Calculated properties

formula & symmetry & case & functional & result \\
\hline
Gd1 Te2 Tl1 & R-3m & (11-20) surface plane, 8.8 Å thick film & PBEsol & mean distance to the nearest neighbour 3.047 Å; distance between the film's outermost nuclei 6.813 Å; shortest distance between two atoms 2.944 Å \\
La1 O6 Ru1 Sb1 & P312 & Fe dopant on a Ru site, 1/6 substitution & r²SCAN+rVV10 & theoretical gap between filled and empty levels 0.000 eV \\
C4 Cr2 Mo1 W1 & Pmm2 & neutral Cr vacancy defect (site 1 of 2), 32-atom supercell & HSE06 & density of states within about 0.4 eV of the Fermi level 0.226 states/eV per atom \\
ilmenite-type ZnSnO3 & R-3 & (11-20) surface, 8.0 Å film & HSE06 & mean distance to the nearest neighbour 1.992 Å; distance between the film's outermost nuclei 7.168 Å; shortest distance between two atoms 1.948 Å \\